First-principles data

Ni2 Si1 (space group Pnma), V_Ni-V_Si divacancy by GGA-PBEsol (remark: the same calculation in r2SCAN missed its lab check on diffusion in compounds; a lower path may exist) → migration barrier (along c) 1.05 eV, activation energy of diffusion, formation plus migration (along c, stoichiometric crystal at 300 °C) 3.02 eV, migration barrier counted from the lowest metastable state on its path (along c) 0.96 eV